Simulation summary

[DFT-PBEsol] RuSb in Pnma: relative temperature coefficient of the electron-phonon resistivity, d(ln ρ)/dT, at 300 K = 0.35 % per K
[DFT-PBEsol] LiNi2Si in Fm-3m: relative temperature coefficient of the electron-phonon resistivity, d(ln ρ)/dT, at 300 K = 0.38 % per K
[DFT-PBEsol] Rh3Sb in Pm-3m: relative temperature coefficient of the electron-phonon resistivity, d(ln ρ)/dT, at 300 K = 0.37 % per K
[DFT-PBEsol] ZrBe5 in P6/mmm: relative temperature coefficient of the electron-phonon resistivity, d(ln ρ)/dT, at 300 K = 0.44 % per K
[DFT-PBEsol] B2 PdAl: relative temperature coefficient of the electron-phonon resistivity, d(ln ρ)/dT, at 300 K = 0.35 % per K
[DFT-PBEsol] La3GaCl3 in Pm-3m: relative temperature coefficient of the electron-phonon resistivity, d(ln ρ)/dT, at 300 K = 0.35 % per K
[DFT-PBEsol] Hf2CAs in P6_3/mmc: relative temperature coefficient of the electron-phonon resistivity, d(ln ρ)/dT, at 300 K = 0.40 % per K